* tetragonal TlAuS₂ (#127): r²SCAN magnetic moment 0.0 μB per atom
* β-indium(II) selenide: r²SCAN+rVV10 magnetic moment 0.0 μB per atom
* CuAu-ordered Ga2SbAs (P-4m2): r²SCAN+rVV10 magnetic moment 0.0 μB per atom
* tetragonal Ba₆Mg₂MnHfMo₂O₁₈ (#139): r²SCAN+U magnetic moment 0.0 μB per atom
* monoclinic In₂SiF₆ (#12): r²SCAN magnetic moment 0.0 μB per atom
* rhombohedral KLuTe₂ (#166): HSE06 magnetic moment 0.0 μB per atom
* KBaTa2Si6O18 (P312): r²SCAN (remark: the magnetic order is undecided) magnetic moment 0.0 μB per atom
* MgHg2ZnSe4 (I-42m): r²SCAN+rVV10 magnetic moment 0.0 μB per atom
* rhombohedral KDySe₂ (#166): r²SCAN+rVV10 (remark: 4f moments left out) magnetic moment 0.0 μB per atom
* Nd2NiO4 (Immm): r²SCAN+U (remark: 4f moments left out) magnetic moment 0.0 μB per atom
* rhombohedral copper sesquioxide (#167): r²SCAN+U magnetic moment 0.0 μB per atom
* tetragonal Hf₂TaOs₄In (#123): r²SCAN magnetic moment 0.0 μB per atom
* rhombohedral NaTl₂Ba(BO₃)₃ (#146): r²SCAN magnetic moment 0.0 μB per atom
* trigonal Hg₂PdSb₂F₁₈ (#147): r²SCAN+rVV10 magnetic moment 0.0 μB per atom
* trigonal Ti₄Sn₂N₃ (#164): r²SCAN magnetic moment 0.0 μB per atom
* orthorhombic NbCoAl (#62): r²SCAN magnetic moment 0.7 μB per atom